Calculated properties

## Gd₂Ru₂Al(11-1) slab (C2/c, no. 15)
RPBE results
remark: on (11−1), nearest to Ru
dissociative adsorption barrier of gas-phase N₂ (RPBE): 0.27 eV
DFT-RPBE N₂ dissociation barrier relative to the adsorbed molecule: 1.33 eV
DFT-RPBE transition state energy for dissociative chemisorption of N₂: 0.27 eV
E_ads(dissociated N₂, adjacent fragments, RPBE): -1.28 eV

## C15 LaRu2 (Fd-3m), (111) surface
RPBE results
dissociative adsorption barrier of gas-phase N₂ (RPBE): 0.21 eV
DFT-RPBE N₂ dissociation barrier relative to the adsorbed molecule: 0.69 eV
DFT-RPBE adsorption energy E_ad of molecularly adsorbed N₂: -0.78 eV
E_ads(dissociated N₂, adjacent fragments, RPBE): -1.68 eV

## PrFe₂P₂(001) slab (I4/mmm, no. 139)
RPBE results
remark: on the Pr side of (001), nearest to P and Pr
dissociative adsorption barrier of gas-phase N₂ (RPBE): 1.32 eV
DFT-RPBE N₂ dissociation barrier relative to the adsorbed molecule: 1.49 eV
DFT-RPBE transition state energy for dissociative chemisorption of N₂: 1.32 eV

## CeNiGa(101) slab (Pnma, no. 62)
RPBE results
remark: on (101), with the saddle 0.02 eV below the gas
dissociative adsorption barrier of gas-phase N₂ (RPBE): 0.00 eV

## Ru₃Ir₅P₄(100) slab (P-43m, no. 215)
RPBE results
dissociative adsorption barrier of gas-phase N₂ (RPBE): 1.13 eV
DFT-RPBE N₂ dissociation barrier relative to the adsorbed molecule: 1.68 eV
DFT-RPBE transition state energy for dissociative chemisorption of N₂: 1.13 eV
DFT-RPBE adsorption energy E_ad of molecularly adsorbed N₂: -0.55 eV
E_ads(dissociated N₂, adjacent fragments, RPBE): 0.96 eV

## LaCo₂GeSi(001) slab (I4mm, no. 107)
RPBE results
dissociative adsorption barrier of gas-phase N₂ (RPBE): 0.61 eV
DFT-RPBE N₂ dissociation barrier relative to the adsorbed molecule: 1.03 eV
DFT-RPBE transition state energy for dissociative chemisorption of N₂: 0.61 eV
DFT-RPBE adsorption energy E_ad of molecularly adsorbed N₂: -0.42 eV
E_ads(dissociated N₂, adjacent fragments, RPBE): -2.38 eV

## CaLaRu2Ga2 (P4mm), (001) surface
RPBE results
remark: on the La side of (001), nearest to Ga
dissociative adsorption barrier of gas-phase N₂ (RPBE): 1.85 eV
DFT-RPBE N₂ dissociation barrier relative to the adsorbed molecule: 1.99 eV
DFT-RPBE transition state energy for dissociative chemisorption of N₂: 1.85 eV
E_ads(dissociated N₂, adjacent fragments, RPBE): 0.27 eV

## CaCuAl₂(010) slab (Cmcm, no. 63)
RPBE results
remark: on (010), nearest to Al
dissociative adsorption barrier of gas-phase N₂ (RPBE): 0.81 eV
DFT-RPBE N₂ dissociation barrier relative to the adsorbed molecule: 1.00 eV
DFT-RPBE transition state energy for dissociative chemisorption of N₂: 0.81 eV
E_ads(dissociated N₂, adjacent fragments, RPBE): 0.09 eV

## U2NiC2 (I4/mmm), (110) surface
RPBE results
remark: on (110), nearest to C and Ni
dissociative adsorption barrier of gas-phase N₂ (RPBE): 1.07 eV
DFT-RPBE N₂ dissociation barrier relative to the adsorbed molecule: 1.52 eV
DFT-RPBE transition state energy for dissociative chemisorption of N₂: 1.07 eV

## CaPdAl₂(010) slab (Cmcm, no. 63)
RPBE results
remark: on (010), nearest to Al
dissociative adsorption barrier of gas-phase N₂ (RPBE): 0.85 eV
DFT-RPBE N₂ dissociation barrier relative to the adsorbed molecule: 1.02 eV
DFT-RPBE transition state energy for dissociative chemisorption of N₂: 0.85 eV
E_ads(dissociated N₂, adjacent fragments, RPBE): 0.30 eV

## La₂Rh₂Pb(201) slab (P4/mbm, no. 127)
RPBE results
remark: on (201), nearest to Rh
dissociative adsorption barrier of gas-phase N₂ (RPBE): 1.85 eV
DFT-RPBE N₂ dissociation barrier relative to the adsorbed molecule: 1.94 eV
DFT-RPBE transition state energy for dissociative chemisorption of N₂: 1.85 eV
E_ads(dissociated N₂, adjacent fragments, RPBE): 1.43 eV

## Li₃Ca₃Zn₂P₂(0001) slab (R3m, no. 160)
RPBE results
dissociative adsorption barrier of gas-phase N₂ (RPBE): 1.22 eV
DFT-RPBE N₂ dissociation barrier relative to the adsorbed molecule: 1.41 eV
DFT-RPBE transition state energy for dissociative chemisorption of N₂: 1.22 eV
DFT-RPBE adsorption energy E_ad of molecularly adsorbed N₂: -0.19 eV
E_ads(dissociated N₂, adjacent fragments, RPBE): -0.42 eV

## ReRh₂Pt(001) slab (P4mm, no. 99)
RPBE results
remark: on the Rh side of (001), nearest to Rh
dissociative adsorption barrier of gas-phase N₂ (RPBE): 0.87 eV
DFT-RPBE N₂ dissociation barrier relative to the adsorbed molecule: 1.27 eV
DFT-RPBE transition state energy for dissociative chemisorption of N₂: 0.87 eV
E_ads(dissociated N₂, adjacent fragments, RPBE): 0.36 eV

## CaTc₃Co₃P₄(0001) slab (P-6m2, no. 187)
RPBE results
dissociative adsorption barrier of gas-phase N₂ (RPBE): 0.14 eV
DFT-RPBE N₂ dissociation barrier relative to the adsorbed molecule: 0.71 eV
DFT-RPBE adsorption energy E_ad of molecularly adsorbed N₂: -1.39 eV
E_ads(dissociated N₂, adjacent fragments, RPBE): -2.10 eV

## Li3Ca3Cu2P2 (R3m), (0001) surface
RPBE results
dissociative adsorption barrier of gas-phase N₂ (RPBE): 1.93 eV
DFT-RPBE N₂ dissociation barrier relative to the adsorbed molecule: 2.04 eV
DFT-RPBE transition state energy for dissociative chemisorption of N₂: 1.93 eV
DFT-RPBE adsorption energy E_ad of molecularly adsorbed N₂: -0.12 eV
E_ads(dissociated N₂, adjacent fragments, RPBE): 0.53 eV